First-principles data

| crystal | space group | system | functional | remark | result |
|---|---|---|---|---|---|
| Sn4WO11 | P-1 | temperature: 300 | Boltzmann equation in the hybrid HSE06 | - | HSE06-BTE ⟨κl⟩ at 300 K 14.02 W/m-K; min. principal κL (300 K, BTE, HSE06) 9.26 W/m-K; ratio of κL along the most conductive direction to that along the least conductive at 300 K (Boltzmann transport, HSE06) 1.87; average phonon linewidth-to-frequency ratio at 300 K from the Boltzmann transport equation with HSE06 0.89 %; coherence fraction κC/κL at 300 K (HSE06, BTE) 3.25 % |
| sodium copper oxide (Na5Cu7O6) | Immm, no. 71 | temperature: 300 | Boltzmann equation in the hybrid HSE06 | - | HSE06-BTE ⟨κl⟩ at 300 K 1.96 W/m-K; min. principal κL (300 K, BTE, HSE06) 1.74 W/m-K; ratio of κL along the most conductive direction to that along the least conductive at 300 K (Boltzmann transport, HSE06) 1.28; average phonon linewidth-to-frequency ratio at 300 K from the Boltzmann transport equation with HSE06 2.34 %; coherence fraction κC/κL at 300 K (HSE06, BTE) 13.94 % |
| As2TeO8 | P21/c | temperature: 300 | Boltzmann equation in the hybrid HSE06 | - | HSE06-BTE ⟨κl⟩ at 300 K 15.45 W/m-K; smallest principal value of the lattice thermal conductivity tensor at 300 K (HSE06) 10.4 W/m-K; ratio of κL along the most conductive direction to that along the least conductive at 300 K (Boltzmann transport, HSE06) 2.21; average phonon linewidth-to-frequency ratio at 300 K from the Boltzmann transport equation with HSE06 0.88 %; coherence fraction κC/κL at 300 K (HSE06, BTE) 1.97 % |
| SiTe2 | I-42d | temperature: 300 | Boltzmann equation in the hybrid HSE06 | - | HSE06-BTE ⟨κl⟩ at 300 K 3.00 W/m-K; min. principal κL (300 K, BTE, HSE06) 2.85 W/m-K; ratio of κL along the most conductive direction to that along the least conductive at 300 K (Boltzmann transport, HSE06) 1.16; average phonon linewidth-to-frequency ratio at 300 K from the Boltzmann transport equation with HSE06 0.77 %; coherence fraction κC/κL at 300 K (HSE06, BTE) 1.66 % |
| chromous fluoride | P4_2/mnm, no. 136 | temperature: 300 | Boltzmann equation in the hybrid HSE06 | without scattering by spins | HSE06-BTE ⟨κl⟩ at 300 K 8.87 W/m-K; smallest principal value of the lattice thermal conductivity tensor at 300 K (HSE06) 2.55 W/m-K; lattice thermal conductivity anisotropy κ_max/κ_min at 300 K (HSE06) 8.4 |
| Be4MoO7 | P63mc | temperature: 300 | Boltzmann equation in the hybrid HSE06 | - | HSE06-BTE ⟨κl⟩ at 300 K 27.04 W/m-K; min. principal κL (300 K, BTE, HSE06) 25.97 W/m-K; ratio of κL along the most conductive direction to that along the least conductive at 300 K (Boltzmann transport, HSE06) 1.12; average phonon linewidth-to-frequency ratio at 300 K from the Boltzmann transport equation with HSE06 0.77 %; coherence fraction κC/κL at 300 K (HSE06, BTE) 1.91 % |
| dilithium oxide | P4_2/mnm, no. 136 | temperature: 300, grain: 20 | Boltzmann equation in the hybrid HSE06 | - | HSE06-BTE ⟨κl⟩ at 300 K 21.35 W/m-K; min. principal κL (300 K, BTE, HSE06) 17.17 W/m-K; ratio of κL along the most conductive direction to that along the least conductive at 300 K (Boltzmann transport, HSE06) 1.73; average phonon linewidth-to-frequency ratio at 300 K from the Boltzmann transport equation with HSE06 1.60 %; coherence fraction κC/κL at 300 K (HSE06, BTE) 2.51 %; average lattice thermal conductivity at 300 K for a grain size of 20 nm (HSE06) 11.9 W/m-K |
| lanthanum neodymium aluminum oxide (LaNdAl2O6) | R32, no. 155 | temperature: 300, grain: 20 | Boltzmann equation in the hybrid HSE06 | - | HSE06-BTE ⟨κl⟩ at 300 K 6.51 W/m-K; min. principal κL (300 K, BTE, HSE06) 5.72 W/m-K; ratio of κL along the most conductive direction to that along the least conductive at 300 K (Boltzmann transport, HSE06) 1.41; average phonon linewidth-to-frequency ratio at 300 K from the Boltzmann transport equation with HSE06 2.40 %; coherence fraction κC/κL at 300 K (HSE06, BTE) 11.00 %; average lattice thermal conductivity at 300 K for a grain size of 20 nm (HSE06) 4.7 W/m-K |
| copper silicofluoride | P-1, no. 2 | temperature: 300 | Boltzmann equation in the hybrid HSE06 | without scattering by spins | HSE06-BTE ⟨κl⟩ at 300 K 3.62 W/m-K; smallest principal value of the lattice thermal conductivity tensor at 300 K (HSE06) 2.22 W/m-K; lattice thermal conductivity anisotropy κ_max/κ_min at 300 K (HSE06) 2.2 |
| zinc tungsten nitride (Zn3WN4) | P-43m, no. 215 | temperature: 300 | Boltzmann equation in the hybrid HSE06 | - | HSE06-BTE ⟨κl⟩ at 300 K 39.81 W/m-K; smallest principal value of the lattice thermal conductivity tensor at 300 K (HSE06) 39.8 W/m-K; ratio of κL along the most conductive direction to that along the least conductive at 300 K (Boltzmann transport, HSE06) 1.00; average phonon linewidth-to-frequency ratio at 300 K from the Boltzmann transport equation with HSE06 0.58 %; coherence fraction κC/κL at 300 K (HSE06, BTE) 0.62 % |
| calcium cobalt nitride (CaCoN) | P4_2/mmc, no. 131 | temperature: 300 | Boltzmann equation in the hybrid HSE06 | without scattering by spins, k-mesh untested | HSE06-BTE ⟨κl⟩ at 300 K 19.79 W/m-K; min. principal κL (300 K, BTE, HSE06) 7.54 W/m-K; ratio of κL along the most conductive direction to that along the least conductive at 300 K (Boltzmann transport, HSE06) 3.44 |
| gadolinium yttrium copper oxide (GdYCu2O4) | R-3m, no. 166 | temperature: 300 | Boltzmann equation in the hybrid HSE06 | without scattering by spins | HSE06-BTE ⟨κl⟩ at 300 K 22.08 W/m-K; smallest principal value of the lattice thermal conductivity tensor at 300 K (HSE06) 17.1 W/m-K; ratio of κL along the most conductive direction to that along the least conductive at 300 K (Boltzmann transport, HSE06) 1.87 |
| Zr4TeO11 | P-1 | temperature: 300 | Boltzmann equation in the hybrid HSE06 | - | HSE06-BTE ⟨κl⟩ at 300 K 3.66 W/m-K; smallest principal value of the lattice thermal conductivity tensor at 300 K (HSE06) 2.53 W/m-K; lattice thermal conductivity anisotropy κ_max/κ_min at 300 K (HSE06) 2.2; mean relative phonon linewidth at 300 K (HSE06) 3.6 %; coherence fraction κC/κL at 300 K (HSE06, BTE) 22.28 % |
| Al3BN4 | Pmn2_1, no. 31 | temperature: 300, grain: 20 | Boltzmann equation in the hybrid HSE06 | - | HSE06-BTE ⟨κl⟩ at 300 K 117.10 W/m-K; min. principal κL (300 K, BTE, HSE06) 109.92 W/m-K; ratio of κL along the most conductive direction to that along the least conductive at 300 K (Boltzmann transport, HSE06) 1.14; average phonon linewidth-to-frequency ratio at 300 K from the Boltzmann transport equation with HSE06 0.20 %; coherence fraction κC/κL at 300 K (HSE06, BTE) 0.00 %; average lattice thermal conductivity at 300 K for a grain size of 20 nm (HSE06) 17.5 W/m-K |
| potassium metaantimonate | R-3, no. 148 | temperature: 300 | Boltzmann equation in the hybrid HSE06 | - | HSE06-BTE ⟨κl⟩ at 300 K 6.44 W/m-K; min. principal κL (300 K, BTE, HSE06) 2.38 W/m-K; ratio of κL along the most conductive direction to that along the least conductive at 300 K (Boltzmann transport, HSE06) 3.56; average phonon linewidth-to-frequency ratio at 300 K from the Boltzmann transport equation with HSE06 1.68 %; coherence fraction κC/κL at 300 K (HSE06, BTE) 3.14 % |
| tetragonal yttrium oxide chloride | P4/nmm, no. 129 | temperature: 300 | Boltzmann equation in the hybrid HSE06 | - | HSE06-BTE ⟨κl⟩ at 300 K 4.10 W/m-K; smallest principal value of the lattice thermal conductivity tensor at 300 K (HSE06) 1.26 W/m-K; lattice thermal conductivity anisotropy κ_max/κ_min at 300 K (HSE06) 4.4; mean relative phonon linewidth at 300 K (HSE06) 3.7 %; coherence fraction κC/κL at 300 K (HSE06, BTE) 5.27 % |
| ThRu4As10P2 | C2/m | temperature: 300 | Boltzmann equation in the hybrid HSE06 | k-mesh untested | HSE06-BTE ⟨κl⟩ at 300 K 5.27 W/m-K; min. principal κL (300 K, BTE, HSE06) 5.08 W/m-K; ratio of κL along the most conductive direction to that along the least conductive at 300 K (Boltzmann transport, HSE06) 1.08 |
| MnGe3O8 | Cmmm, no. 65 | temperature: 300 | Boltzmann equation in the hybrid HSE06 | without scattering by spins | HSE06-BTE ⟨κl⟩ at 300 K 40.68 W/m-K; min. principal κL (300 K, BTE, HSE06) 32.79 W/m-K; ratio of κL along the most conductive direction to that along the least conductive at 300 K (Boltzmann transport, HSE06) 1.60 |
| aluminium orthovanadate | Cmcm, no. 63 | temperature: 300 | Boltzmann equation in the hybrid HSE06 | - | HSE06-BTE ⟨κl⟩ at 300 K 20.71 W/m-K; min. principal κL (300 K, BTE, HSE06) 17.27 W/m-K; ratio of κL along the most conductive direction to that along the least conductive at 300 K (Boltzmann transport, HSE06) 1.42; average phonon linewidth-to-frequency ratio at 300 K from the Boltzmann transport equation with HSE06 0.98 %; coherence fraction κC/κL at 300 K (HSE06, BTE) 1.86 % |
| BeSiO3 | Ibam, no. 72 | temperature: 300 | Boltzmann equation in the hybrid HSE06 | - | HSE06-BTE ⟨κl⟩ at 300 K 30.73 W/m-K; smallest principal value of the lattice thermal conductivity tensor at 300 K (HSE06) 26.0 W/m-K; ratio of κL along the most conductive direction to that along the least conductive at 300 K (Boltzmann transport, HSE06) 1.45; average phonon linewidth-to-frequency ratio at 300 K from the Boltzmann transport equation with HSE06 0.84 %; coherence fraction κC/κL at 300 K (HSE06, BTE) 1.65 % |
| beryllium dihydride | I-42d, no. 122 | temperature: 300 | Boltzmann equation in the hybrid HSE06 | - | HSE06-BTE ⟨κl⟩ at 300 K 17.18 W/m-K; min. principal κL (300 K, BTE, HSE06) 15.01 W/m-K; ratio of κL along the most conductive direction to that along the least conductive at 300 K (Boltzmann transport, HSE06) 1.22; average phonon linewidth-to-frequency ratio at 300 K from the Boltzmann transport equation with HSE06 3.60 %; coherence fraction κC/κL at 300 K (HSE06, BTE) 2.97 % |
| hafnium tin oxide (HfSnO4) | Cmmm, no. 65 | temperature: 300 | Boltzmann equation in the hybrid HSE06 | - | HSE06-BTE ⟨κl⟩ at 300 K 33.65 W/m-K; min. principal κL (300 K, BTE, HSE06) 25.49 W/m-K; ratio of κL along the most conductive direction to that along the least conductive at 300 K (Boltzmann transport, HSE06) 1.87; average phonon linewidth-to-frequency ratio at 300 K from the Boltzmann transport equation with HSE06 1.03 %; coherence fraction κC/κL at 300 K (HSE06, BTE) 0.95 % |
| zirconium tin oxide (ZrSn3O8) | Pmmm, no. 47 | temperature: 300 | Boltzmann equation in the hybrid HSE06 | - | HSE06-BTE ⟨κl⟩ at 300 K 33.28 W/m-K; min. principal κL (300 K, BTE, HSE06) 27.27 W/m-K; ratio of κL along the most conductive direction to that along the least conductive at 300 K (Boltzmann transport, HSE06) 1.63; average phonon linewidth-to-frequency ratio at 300 K from the Boltzmann transport equation with HSE06 1.00 %; coherence fraction κC/κL at 300 K (HSE06, BTE) 1.00 % |
| magnesium copper silver antimonide (Mg4CuAg3Sb4) | Cc, no. 9 | temperature: 300 | Boltzmann equation in the hybrid HSE06 | k-mesh untested | HSE06-BTE ⟨κl⟩ at 300 K 0.68 W/m-K; min. principal κL (300 K, BTE, HSE06) 0.67 W/m-K; ratio of κL along the most conductive direction to that along the least conductive at 300 K (Boltzmann transport, HSE06) 1.03 |